Computed values

Co3SnB (space group Pm-3m), (111)-oriented surface, a half-occupied layer of B termination above Co3Sn by DFT (r2SCAN) -> surface energy 1.85 J/m²
ordered Hf0.75Ti0.25O2 (space group I-42m), nitrogen replacing oxygen (N_O), 8i position, fractional coordinates 0.22, 0.22, 0.41 by hybrid DFT (HSE06) -> transition level above valence band (+3/+1) 1.89 eV, transition level below conduction band (+3/+1) 3.27 eV, transition level above valence band (+1/-1) 2.22 eV, transition level below conduction band (+1/-1) 2.94 eV
MoO(PO4) (space group Cc), (010)-oriented surface, 2 O (out of MoO2) termination above Mo (out of MoO2) and O, from the bulk band edges by r2SCAN+U -> ionization potential 7.39 eV
ZnGa3ON3 (space group P1), lithium replacing zinc (Li_Zn), 1a (0.16, 0.82, 0.25) by DD-RSH-CAM (remark: further charges may be stable) -> transition level above valence band (0/-1) 1.26 eV, transition level below conduction band (0/-1) 1.95 eV
CaAgSbTe3 (space group P21/m), self-trapped hole polaron by r2SCAN+rVV10 (remark: no self-trapped carrier was found) -> trapping energy 0.00 eV
X2-yttrium monosilicate (space group C2/c), magnesium replacing yttrium (Mg_Y), on the 8f position with (x, y, z) = (0.14, 0.12, 0.84) by r2SCAN with HSE06 band edges (remark: further charges may be stable) -> unpaired electrons (charge +2) 1, unpaired electrons (charge 0) 1, unpaired electrons (charge -1) 0.00
Bi2GeS4 (space group R-3m), Bi vacancy, in the growth that favours it most by r2SCAN+rVV10 with HSE06 band edges (remark: further charges may be stable; By its imaginary polar vibration the perfect crystal would distort at 0 K, and these numbers are for the undistorted form) -> formation energy with Fermi level in mid gap 0.68 eV
cubic yttrium(III) oxide, fluorine replacing oxygen paired with an oxygen self-interstitial (F_O–O_i) by hybrid DFT (HSE06) (remark: F_O–O_i(-1) has rearranged away from the named sites) -> net spin moment (charge -1) 0 μB